Computed values

Within DFT-HSE06, HfZrRuSi₂ (C2/m, monoclinic) is found to have a calculated bandgap energy of 0.00 eV.
ordered CaMgSi₀.₅Ge₀.₅ (Imma, orthorhombic) was studied in SevenNet-0 (machine-learned potential), where its transverse elastic wave velocity in the polycrystal equals 2.635 km s⁻¹ and its Debye temperature from elastic constants equals 306.9 K.